Computed values

Compound & Space group & Case & Functional & Remark & Result \\
\hline
V5Pt & Cmmm, #65 & - & r2SCAN+SOC & - & average DOS within approximately ±0.2 eV of the Fermi level 0.650 states/eV per atom \\
MgGaAlSeS2Te & P1, #1 & +1.6% (001) biaxial strain, out-of-plane dimension fixed & DFT (LDA) & - & strain energy per atom 3.501 meV/atom; direction-averaged in-plane stress σ_ip (positive for tension) 1.371 GPa \\
ZnCo3Al2 & P4/mmm, #123 & - & DFT (r2SCAN) & - & average DOS within approximately ±0.2 eV of the Fermi level 0.308 states/eV per atom; intraband plasma frequency ω_p (isotropic average) 4.159 eV; ω_p (basal plane) 4.432 eV; intraband plasma frequency ω_p (E ∥ c) 3.551 eV; bulk resistivity × MFP, directional mean 14.83 10⁻¹⁶ Ω m²; bulk resistivity × MFP, basal plane 12.95 10⁻¹⁶ Ω m² \\
SrCaTe2 & R3m & - & MS0 & - & ΔE relative to P4/mmm 56.11 meV/atom \\
K3BrCl2F6 & C2/m, #12 & - & DFT (PBEsol) & - & volume per atom 23.3 Å³ per atom \\
IrRhAl4 & C2/m, #12 & - & hybrid DFT (HSE06) & - & Debye temperature from elastic constants 532.4 K \\
PbFCl-type CeOBr & - & - & DFT (r2SCAN) & - & maximum site-projected spin moment 0.943 μB \\
WMo2O8 & P-3m1, #164 & +3% (0001) biaxial strain, out-of-plane dimension fixed & r2SCAN+rVV10 & doubtful & strain energy per atom 17.50 meV/atom \\
half-Heusler LuNiSb & F-43m, #216 & P = 4 GPa & DFT (PBEsol) & without LO-TO splitting & highest-frequency Γ mode without LO–TO splitting 210 cm^-1 \\
Sr2CoZnO2Se2 & P3m1 & - & DFT (LDA) & not the ground state & maximum site-projected spin moment 2.278 μB \\
Cs2KZrOCl5 & I4mm & - & r2SCAN+rVV10 & doubtful & direction-averaged hole mass m_h (harmonic mean) 2.108 mₑ \\
Ba2CuO3 & Immm & +1% uniaxial strain along [001], other dimensions held & DFT (PBEsol) & - & average DOS within approximately ±0.2 eV of the Fermi level 0.117 states/eV per atom; strain energy per atom 0.855 meV/atom; applied uniaxial stress (σ > 0 for tension) 1.616 GPa \\
Mg6HgO7 & R-3m, #166 & - & DFT (PBEsol) & doubtful: two programs disagree under PBEsol & direction-averaged hole mass m_h (harmonic mean) 7.967 mₑ \\
Be2Mg2Se3Te & R3m & +2% uniaxial strain along [1-100] & MACE-MPA-0 (machine-learned potential) & - & strain energy per atom 1.587 meV/atom; applied uniaxial stress (σ > 0 for tension) 1.078 GPa \\
Ba2As & Fm-3m, #225 & - & PET-OMAD-S (machine-learned potential) & - & enthalpy of formation -0.85 eV atom⁻¹ \\
GaAlPBi & Pmm2, #25 & - & DFT (r2SCAN) & - & volume per atom 25.7 Å³ per atom \\